DFT results

Compound & Symmetry & System & Theory & Remark & Result \\
\hline
tetragonal Mg2SrZn2 & I4/mmm & - & rMS-RPBEl & - & DOS near EF (about ±0.4 eV) 0.579 states/eV per atom \\
monoclinic LaRhSr2 & Cm & - & SG4 & - & DOS near EF (about ±0.4 eV) 0.847 states/eV per atom \\
tetragonal GaGe2Sb & I-42d & neutral Sb antisite on the Ga site (Sb_{Ga}), 32-atom cell, μi = μi(pure element) & WC & doubtful: it includes the strain energy of another functional's geometry & E_f 1.5 eV \\
orthorhombic Ag3CaSr & Cmcm & - & DFT (r2SCAN) & - & computed energy band gap 0.0 eV \\
face-centered cubic Au & - & Sc on a lattice site (Sc_{Au}), on 1 of 27 sublattice sites & DFT (r2SCAN) & - & unit cell dimension a 4.130 Å; mean dopant-site bond length (CN = 12) 2.896 Å; ΔV/V (per-atom volumes) 0.491 % \\
monoclinic Pt2Se10Ta2Ti & Cm & free-standing 2D crystal, 2-layer slab & r2SCAN+D3(BJ) & - & cleavage energy Ecl 0.5 J/m² \\
monoclinic AlGa3N3P & Pm & O replacing N (O_{N}) (site 1 of 3), on 1 of 12 sublattice sites & SevenNet-0 (machine-learned potential) & - & substitution energy -2.0 eV \\
LiAlSi2O6 & C2/c & (001) surface, 4.9 Å film & SevenNet-l3i5 (machine-learned potential) & - & surface energy σ 1.4 J/m² \\
tetragonal Bi2CuPd9 & P4/mmm & neutral He interstitial (He_{i}), 24-atom cell, μi = μi(pure element) & DFT (PBEsol) & - & E_f 3.3 eV \\
orthorhombic CdMgO4Zn2 & Cmmm & Cl replacing O (Cl_{O}) (next to 2 Cd, 2 Mg and 2 Zn), on 1 of 16 sublattice sites & DFT (PBEsol) & - & substitution energy 3.3 eV \\
hexagonal Al6CoGa2 & P-62m & (10-10) face, film thickness 11.8 Å & HSE03 & - & DOS near EF (about ±0.2 eV) 0.344 states/eV per atom \\
orthorhombic Al2Si2Sr3 & Immm & - & HSEsol & - & DOS near EF (about ±0.2 eV) 0.236 states/eV per atom \\
trigonal Ga2N2TaTi3 & P3m1 & Sn replacing Ti (Sn_{Ti}) (site 2 of 3), on 1 of 12 sublattice sites & DFT (PBEsol) & - & DOS near EF (about ±0.4 eV) 0.443 states/eV per atom \\
CsBi2F7 & Cmmm & (100) surface, 10.9 Å film & HISS & - & ionization energy 7.7 eV \\
orthorhombic Cd4S5Zn & Imm2 & - & PET-OMAD-S (machine-learned potential) & - & lowest zone-centre optic mode frequency (negative when imaginary) 41.80 1/cm \\
trigonal CrMoW & P3m1 & neutral missing W atom (v_{W}) (14-fold site), 36-atom cell, μi = μi(pure element) & hybrid DFT (HSE06) & doubtful: it includes the strain energy of another functional's geometry & E_f 4.8 eV \\
trigonal F6KLiRh & P312 & - & SevenNet-0 (machine-learned potential) & - & incompressibility 26 GPa \\
tetragonal NiRuScSi2 & I-4m2 & (100) face, film thickness 11.5 Å & DFT (PBEsol) & - & DOS near EF (about ±0.2 eV) 0.526 states/eV per atom \\
AlMg4Pd & - & slab model of the (100) surface, approximately 10 Å thick, with Cd on the outermost Mg sites & DFT (r2SCAN) & - & WF 4.1 eV \\
tetragonal BaGeIrSn & P4/nmm & Pt replacing Ir (Pt_{Ir}), on 1 of 8 sublattice sites & DFT (LDA) & - & DOS near EF (about ±0.4 eV) 0.494 states/eV per atom \\
trigonal CNNb2 & P3m1 & neutral H interstitial (H_{i}), simulation box of 32 atoms & DFT (r2SCAN) & - & maximum atomic displacement in the host lattice 0.186 Å \\
BaPtZnIn & R3m & Fe substituting for Pt, 1 in 8 & DFT (PBEsol) & - & substitution energy 2.6 eV \\
tetragonal PtSi2Ti2 & P4/mbm & - & MGGAC & - & DOS near EF (about ±0.2 eV) 0.581 states/eV per atom \\
Ba2SrCaS4 & P2/m & P substituting for S (next to 3 Ba, 1 Ca and 2 Sr), 1 in 16 & PBEsol+D3 & - & total magnetic moment per cell 1 μB; maximum site-projected spin moment 0.600 μB \\